Computed values

Crystal  Symmetry  Case  Method  Remark  Result
AlInSb<sub>2</sub>  P-4m2  +1.5% (001) biaxial strain  HSE06  -  calculated min. direct gap 1.120 eV
TlNaGeF<sub>6</sub>  F-43m  -  PBEsol  without LO-TO splitting  maximum zone-center phonon frequency (no LO-TO splitting) 590 cm^-1
Ta2Se5  Pbam  -  PBEsol  -  formation energy -0.35 eV per atom
Hf4C3N  R-3m  -  PET-OMat-S (machine-learned potential)  -  formation energy -1.26 eV per atom
Pd2Au  Cmcm  -  r2SCAN  -  near-Fermi-level density of states (DOS, window half-width ≈ 0.2 eV) 1.130 states/eV per atom
Ti<sub>3</sub>ZrSi<sub>8</sub>  Cm  -  PBEsol  -  calculated bandgap 0.00 eV
PbGeSi  P3m1  -  MACE-MPA-0 (machine-learned potential)  -  bulk modulus B 49 GPa
RhRu<sub>2</sub>  C2/c  uniaxially strained by +2.4% along [001]  LAK  -  near-Fermi-level density of states (DOS, window half-width ≈ 0.2 eV) 0.856 states/eV per atom
ReW<sub>3</sub>Se<sub>8</sub>  P-6m2  -  LDA  -  calculated bandgap 0.00 eV
FeNi7  C2/m  -  PBEsol  -  density ρ 9.238 g/cc; average nearest-neighbor distance 2.449 Å; a-axis lattice constant 8.513 Å; lattice parameter b 4.914 Å; c-axis lattice parameter 4.257 Å; conventional-cell β 109.6 deg
M'-YTaO4  P2/c  -2.4% biaxial strain in the (001) plane, other dimensions held  PBE  -  m<sub>h</sub>* (harmonic average over directions) 1.880 m₀; average in-plane stress (tensile positive) -8.441 GPa
Sn<sub>2</sub>Si<sub>5</sub>Ge<sub>7</sub>  Imm2  ordered Imm2 structure with 29% unlike-atom pairs  PET-OMAD-S (machine-learned potential)  -  Debye temperature Θ<sub>D</sub> from the average sound velocity 330.7 K
GeSc<sub>2</sub>SeTe<sub>3</sub>  Imm2  at p = 1.5 GPa  r2SCAN  -  volume per atom 27.2 Å^3/atom
Nb<sub>3</sub>Zr<sub>3</sub>C<sub>4</sub>  P3m1  -  LDA  -  density ρ 7.186 g/cc; average nearest-neighbor distance 2.192 Å; a-axis lattice constant 3.187 Å; c-axis lattice parameter 15.78 Å; mean first-shell distance ⟨R⟩ for the Zr site 2.267 Å
Cd<sub>2</sub>Na<sub>4</sub>CS<sub>2</sub>  P4/mmm  -  r2SCAN  doubtful: the cell is unstable against strain in DFT  C<sub>11</sub> 70.05 GPa; C<sub>12</sub> 43.92 GPa; C<sub>13</sub> 10.54 GPa; C<sub>33</sub> 41.36 GPa; C<sub>44</sub> 12.64 GPa
W3MoTe8  P-6m2  -  rSCAN  -  electron effective mass m* 0.48 m₀